{"formula": "otherwise H-terminated Ge(001)-(2×1)", "case": "reaction SiCl3* + H* → SiCl2* + HCl(g) (elimination from an adsorbed fragment; the group's Cl leaves with the other site's H, and its Si atom bonds to that site) at neighbouring atoms of two dimers in one row (Ge-SiCl3 and Ge-H), in-plane supercell area 2.56 nm²", "xc": "rev-vdW-DF2//r2SCAN+rVV10", "remark": "not checked against measurements", "forward activation energy [eV]": 2.43, "backward barrier from the adsorbed products [eV]": 1.06}
{"formula": "(101)-oriented alpha-cristobalite SiO2 with a silanol number of 4.9 OH/nm2 (all single silanols)", "case": "reaction O-Zr(C5H5)(NMe2)(OH)* + H2O → O-Zr(C5H5)(OH)2* + HNMe2 (co-reactant's ligand exchange; following O-H* + ZrCp(NMe2)3 → O-Zr(C5H5)(NMe2)2* + HNMe2 and then O-Zr(C5H5)(NMe2)2* + H2O → O-Zr(C5H5)(NMe2)(OH)* + HNMe2; the grafted Zr is bonded to one O of the surface), A_cell = 1.63 nm²", "xc": "HSE06-D3(BJ)//r2SCAN+rVV10 with a ωB97M-V cluster correction", "remark": "r2SCAN+rVV10 missed its lab check on barriers", "transition-state energy above the adsorbed reactants [eV]": 0.41, "E(TS) − E(separated reactants) [eV]": -0.30, "backward activation energy from the adsorbed product complex [eV]": 1.11, "overall barrier for reaction and desorption, taken as the largest uphill energy difference from any earlier to any later state [eV]": 0.86}
{"formula": "otherwise H-terminated Si(001)-(2×1)", "case": "reaction GeH3Cl(g) → GeH3* + Cl* (dissociative adsorption) at neighbouring atoms of two dimers in one row (bare Si and bare Si), in-plane supercell area 2.36 nm²", "xc": "rev-vdW-DF2//r2SCAN+rVV10", "remark": "r2SCAN+rVV10 missed its lab check on barriers", "transition-state energy relative to the adsorbed state [eV]": 0.14, "apparent barrier referenced to separated reactants [eV]": -0.48, "reverse barrier height Eb,rev [eV]": 2.44, "overall barrier height, largest energy difference between any state and a later, higher one [eV]": 0.14}